Compound, Symmetry, System, Method, Remark, Result
Au3Ag8, C2/m, "(100) surface, 8.7 Å thick film", EAM (force field), -, γ_surf 1.06 J m⁻²
TaNiAgAl, F-43m, "Au_Ni, 1 out of 8", PBEsol, -, length of lattice vector a 6.219 Å; average distance from the impurity site to the 8 nearest atoms 2.784 Å; ΔV/V (per-atom volumes) 1.577 %
Sc3Ni2Ga, P4/mmm, "(101) surface, 12.0 Å thick film", r²SCAN+rVV10, -, γ_surf 1.94 J m⁻²
Au3CuSn4, P-3m1, "neutral V_Au (site 4 of 4), calculated in a cell of 48 atoms", LDA, -, density of states within about 0.4 eV of the Fermi energy 0.370 states/eV per atom
K2NiF4-type Ca2GeO4, I4/mmm, -, r²SCAN+rVV10, -, calculated electronic band gap 3.98 eV
RbVOBr4, C2, "neutral O_i, 28 atoms per supercell, pure elements as reference", r²SCAN+D3(BJ), -, formation energy E_f -0.22 eV
Sc4C3, I-43d, "Nb_Sc, 1 out of 16", PET-MAD-S 1.6 (machine-learned potential), -, substitution energy E_sub 0.14 eV
IrPt7, Fm-3m, -, optB88-vdW, -, density of states within about 0.4 eV of the Fermi energy 1.493 states/eV per atom
Ba3WO6, C2/m, -, PBEsol, -, frequency of the lowest Γ-point optical mode (negative values denote imaginary frequencies) 68.84 cm^-1
KZrTe2, -, "(11-20) film, about 8 Å thick (on the ordered crystal's own axes), with Cs for the outermost K", r²SCAN, -, work function φ 2.84 eV
LaPdSb2, P4/nmm, "(100) surface, 6.7 Å thick film", HSE06, -, density of states within about 0.2 eV of the Fermi energy 0.582 states/eV per atom
Mg4SiGeO8, Pmc2_1, -, OFR2, -, calculated electronic band gap 4.20 eV
SrCu2SiS4, I-42m, "(100) surface, 15.3 Å film", SG4, doubtful: it includes the strain energy of another functional's geometry, γ_surf 0.41 J m⁻²
IrRhNi2Al4, R-3m, "(11-20) surface, 4.2 Å thick film", HSE06, doubtful: it includes the strain energy of another functional's geometry, γ_surf 1.85 J m⁻²
TaAlB, Cmcm, "(100) surface, 9.9 Å film", r²SCAN+SOC, -, density of states within about 0.2 eV of the Fermi energy 0.535 states/eV per atom
MnAlSi, I4mm, -, rVV10, -, G_VRH 136.9 GPa; Hill Young's modulus E_H 323.6 GPa; stiffness matrix element C11 306.7 GPa; stiffness matrix element C12 102.7 GPa; stiffness matrix element C13 106.6 GPa